Simulation summary

Crystal, Symmetry, Case, Theory, Remark, Result
CsRbTe3, No. 9, "neutral Cs_Rb, 30 atoms per supercell", PBEsol, -, average outward breathing displacement of the defect's nearest neighbours 0.048 Å; maximum host-atom displacement 0.066 Å
HfPdSn, No. 186, "Sc_Hf, site fraction 1/12", r2SCAN+SOC, doubtful: it includes the strain energy of another functional's geometry, substitution energy E_sub -0.82 eV
Y2Pt4InGa, P-3m1, "(10-10) surface, 11.5 Å film", LDA, doubtful: it includes the strain energy of another functional's geometry, surface energy σ 1.91 J/m^2
Sc2InN3, No. 139, -, PBEsol, -, elastic tensor component C44 138.1 GPa; Poisson's ratio ν_H in the Hill approximation 0.229; v_L (polycrystal) 8.004 km/s; isotropic aggregate V_S 4.747 km/s; Debye temperature derived from elastic moduli 690.5 K
Ba2PtSi, No. 38, -, HSE12s, -, mean density of states in a window of roughly ±0.4 eV centred on E_F 0.479 states/eV per atom
LuBiO4, No. 15, -, PBEsol, -, hole effective mass m_h* harmonically averaged over directions 2.497 m_e; shear modulus (VRH average) 57.23 GPa; E_Hill 151.6 GPa; Poisson's ratio ν_H in the Hill approximation 0.324; v_L (polycrystal) 4.731 km/s
Cd5S2SeTe2, Cm, "(010) surface, 8.7 Å film", PBEsol, -, electron affinity χ 4.14 eV
Pd3NiGe4, No. 6, -, TASK, -, computed VBM–CBM gap 0.00 eV
SiTe2 (silicon ditelluride), No. 14, "two-dimensional (2D) nanosheet, thickness 1 layer", HSE03, -, computed VBM–CBM gap 2.02 eV
BaSr2Zn, -, "slab cut parallel to the (110) plane, with a thickness of about 8 Å, orientation given in the ordered crystal's own axes", PBEsol, -, unit-cell parameter a 5.592 Å; b-axis length 10.43 Å; average nearest-neighbour interatomic distance 3.486 Å; out-of-plane distance between the outermost atoms 6.261 Å
CaMg4Ag2, No. 136, "(001) slab, 9.1 Å slab", r2SCAN, -, average nearest-neighbour interatomic distance 2.828 Å; height difference between the highest and lowest nuclei in the film 6.768 Å; minimum nearest-neighbour distance 2.748 Å
Y6In2C, No. 225, "(111) slab, 5.6 Å slab", optB88-vdW, doubtful: it includes the strain energy of another functional's geometry, surface energy σ 1.10 J/m^2
Au2Sb, No. 194, "(0001) slab, 4.3 Å slab", LDA, doubtful: it includes the strain energy of another functional's geometry, surface energy σ 1.63 J/m^2
In2SSeTe, No. 8, "two-dimensional (2D) nanosheet, 3L", LDA, doubtful, electron work function 5.26 eV
epsilon-iron monosilicide, No. 198, "Ti_Fe, 6.25% Ti-doped", r2SCAN, -, total magnetic moment per cell 10.04 μB; largest atomic spin magnetic moment 1.653 μB
AuIn3, -, "(100) film, about 10 Å thick, with Ag for the outermost In", HSE06, "doubtful: the cells may differ in a second way, such as a distortion that only some of them made, so their differences needn't come from the stated change", mean density of states in a window of roughly ±0.2 eV centred on E_F 0.414 states/eV per atom